{"compound": "6H-SiC", "space_group": "#186", "system": "started as P63mc (form 2)", "method": "PET-OMAD-S (machine-learned potential)", "E − E(P63mc, form 1) [meV per atom]": -0.86}